First-principles data

amorphous Hf62Al38 oxide / r2SCAN+rVV10 (remark: a learned potential made the glass) / harmonic heat capacity (500 K): 0.408 J/(g K) / harmonic heat capacity (600 K): 0.425 J/(g K)
amorphous Ge7Se62Te31 / r2SCAN+rVV10 (remark: a learned potential made the glass) / harmonic heat capacity (500 K): 0.263 J/(g K) / harmonic heat capacity (600 K): 0.264 J/(g K)
melt-quenched amorphous Ge–Sb–Se (26 at.% Ge, 35 at.% Sb and 39 at.% Se) / r2SCAN+rVV10 (remark: a learned potential made the glass) / harmonic heat capacity (500 K): 0.266 J/(g K) / harmonic heat capacity (600 K): 0.267 J/(g K)
amorphous Si71Al23B6 oxide / r2SCAN+rVV10 (remark: a learned potential made the glass) / harmonic heat capacity (500 K): 0.989 J/(g K) / harmonic heat capacity (600 K): 1.05 J/(g K)
melt-quenched amorphous SnGaOx (Sn:Ga = 65:35) / r2SCAN+rVV10 (remark: a learned potential made the glass) / harmonic heat capacity (100 K): 0.164 J/(g K) / harmonic heat capacity (150 K): 0.248 J/(g K) / harmonic heat capacity (200 K): 0.315 J/(g K) / harmonic heat capacity (250 K): 0.365 J/(g K) / harmonic heat capacity (300 K): 0.402 J/(g K) / harmonic heat capacity (400 K): 0.450 J/(g K)
melt-quenched amorphous Si:H (26 at.% H, mass density 1.986 g cm⁻³) / r2SCAN+rVV10 (remark: a learned potential made the glass) / harmonic heat capacity (100 K): 0.318 J/(g K) / harmonic heat capacity (150 K): 0.495 J/(g K) / harmonic heat capacity (200 K): 0.638 J/(g K) / harmonic heat capacity (250 K): 0.744 J/(g K) / harmonic heat capacity (300 K): 0.820 J/(g K) / harmonic heat capacity (400 K): 0.918 J/(g K)
amorphous Si40Al25Ge22B13 oxide / r2SCAN+rVV10 (remark: a learned potential made the glass; the cells have voids) / harmonic heat capacity (500 K): 0.872 J/(g K) / harmonic heat capacity (600 K): 0.925 J/(g K)
a-W–Cu–Al (59 at.% W, 29 at.% Cu and 12 at.% Al) / DFT (r2SCAN) (remark: a learned potential made the glass; some cells are partly ordered) / harmonic heat capacity (100 K): 0.124 J/(g K) / harmonic heat capacity (150 K): 0.154 J/(g K) / harmonic heat capacity (200 K): 0.168 J/(g K) / harmonic heat capacity (250 K): 0.176 J/(g K) / harmonic heat capacity (300 K): 0.180 J/(g K) / harmonic heat capacity (400 K): 0.185 J/(g K)
a-W–Al–Ni (65 at.% W, 19 at.% Al and 16 at.% Ni) / DFT (r2SCAN) (remark: a learned potential made the glass; some cells are partly ordered) / harmonic heat capacity (100 K): 0.116 J/(g K) / harmonic heat capacity (150 K): 0.145 J/(g K) / harmonic heat capacity (200 K): 0.160 J/(g K) / harmonic heat capacity (250 K): 0.168 J/(g K) / harmonic heat capacity (300 K): 0.173 J/(g K) / harmonic heat capacity (400 K): 0.179 J/(g K)
melt-quenched amorphous Ge–As–Sb–Se (9 at.% Ge, 5 at.% As, 5 at.% Sb and 81 at.% Se) / r2SCAN+rVV10 (remark: a learned potential made the glass) / harmonic heat capacity (100 K): 0.221 J/(g K) / harmonic heat capacity (150 K): 0.260 J/(g K) / harmonic heat capacity (200 K): 0.279 J/(g K) / harmonic heat capacity (250 K): 0.289 J/(g K) / harmonic heat capacity (300 K): 0.295 J/(g K) / harmonic heat capacity (400 K): 0.302 J/(g K)
a-Co–Ga–B (73 at.% Co, 12 at.% Ga and 15 at.% B) / DFT (r2SCAN) (remark: a learned potential made the glass) / harmonic heat capacity (500 K): 0.447 J/(g K) / harmonic heat capacity (600 K): 0.454 J/(g K)
melt-quenched amorphous SiCaOx (Si:Ca = 60:40) / r2SCAN+rVV10 (remark: a learned potential made the glass) / harmonic heat capacity (500 K): 0.915 J/(g K) / harmonic heat capacity (600 K): 0.964 J/(g K)
melt-quenched amorphous Si-Al-La-O-N (cation ratio Si:Al:La = 52:34:14, N/(N+O) = 0.1) / r2SCAN+rVV10 (remark: a learned potential made the glass) / harmonic heat capacity (100 K): 0.218 J/(g K) / harmonic heat capacity (150 K): 0.343 J/(g K) / harmonic heat capacity (200 K): 0.448 J/(g K) / harmonic heat capacity (250 K): 0.535 J/(g K) / harmonic heat capacity (300 K): 0.606 J/(g K) / harmonic heat capacity (400 K): 0.710 J/(g K)
melt-quenched amorphous Si–C–O (64 at.% Si, 29 at.% C and 7 at.% O, mass density 2.610 g cm⁻³) / r2SCAN+rVV10 (remark: a learned potential made the glass) / harmonic heat capacity (500 K): 0.936 J/(g K) / harmonic heat capacity (600 K): 0.981 J/(g K)
melt-quenched amorphous HfTaOx (Hf:Ta = 65:35) / r2SCAN+rVV10 (remark: a learned potential made the glass) / harmonic heat capacity (100 K): 0.118 J/(g K) / harmonic heat capacity (150 K): 0.174 J/(g K) / harmonic heat capacity (200 K): 0.218 J/(g K) / harmonic heat capacity (250 K): 0.251 J/(g K) / harmonic heat capacity (300 K): 0.276 J/(g K) / harmonic heat capacity (400 K): 0.309 J/(g K)
amorphous Si84B16 oxynitride with 59% N / r2SCAN+rVV10 (remark: a learned potential made the glass) / harmonic heat capacity (500 K): 0.993 J/(g K) / harmonic heat capacity (600 K): 1.07 J/(g K)
melt-quenched amorphous Si3N4-AlN (37.5 mol% AlN, balance Si3N4) / r2SCAN+rVV10 (remark: a learned potential made the glass) / harmonic heat capacity (100 K): 0.156 J/(g K) / harmonic heat capacity (150 K): 0.308 J/(g K) / harmonic heat capacity (200 K): 0.453 J/(g K) / harmonic heat capacity (250 K): 0.581 J/(g K) / harmonic heat capacity (300 K): 0.690 J/(g K) / harmonic heat capacity (400 K): 0.852 J/(g K)
amorphous Al77Y23 oxide / r2SCAN+rVV10 (remark: a learned potential made the glass) / harmonic heat capacity (100 K): 0.213 J/(g K) / harmonic heat capacity (150 K): 0.354 J/(g K) / harmonic heat capacity (200 K): 0.475 J/(g K) / harmonic heat capacity (250 K): 0.572 J/(g K) / harmonic heat capacity (300 K): 0.648 J/(g K) / harmonic heat capacity (400 K): 0.751 J/(g K)
melt-quenched amorphous tin aluminum oxide (Al/(Sn+Al) = 0.22) / r2SCAN+rVV10 (remark: a learned potential made the glass) / harmonic heat capacity (500 K): 0.493 J/(g K) / harmonic heat capacity (600 K): 0.512 J/(g K)
melt-quenched amorphous Ge–Si–Sb–Te (36 at.% Ge, 17 at.% Si, 16 at.% Sb and 31 at.% Te) / r2SCAN+rVV10 (remark: a learned potential made the glass) / harmonic heat capacity (500 K): 0.271 J/(g K) / harmonic heat capacity (600 K): 0.273 J/(g K)
a-W–Co (61 at.% W and 39 at.% Co) / DFT (r2SCAN) (remark: a learned potential made the glass; some cells are partly ordered) / harmonic heat capacity (100 K): 0.121 J/(g K) / harmonic heat capacity (150 K): 0.150 J/(g K) / harmonic heat capacity (200 K): 0.163 J/(g K) / harmonic heat capacity (250 K): 0.170 J/(g K) / harmonic heat capacity (300 K): 0.174 J/(g K) / harmonic heat capacity (400 K): 0.178 J/(g K)
melt-quenched amorphous Si0.355C0.645:H (38 at.% H, mass density 1.772 g cm⁻³) / r2SCAN+rVV10 (remark: a learned potential made the glass) / harmonic heat capacity (500 K): 1.38 J/(g K) / harmonic heat capacity (600 K): 1.51 J/(g K)
melt-quenched amorphous Si9C (mass density 2.368 g cm⁻³) / r2SCAN+rVV10 (remark: a learned potential made the glass) / harmonic heat capacity (500 K): 0.851 J/(g K) / harmonic heat capacity (600 K): 0.877 J/(g K)
amorphous In61Ga29Sn10 oxide / r2SCAN+rVV10 (remark: a learned potential made the glass) / harmonic heat capacity (500 K): 0.452 J/(g K) / harmonic heat capacity (600 K): 0.466 J/(g K)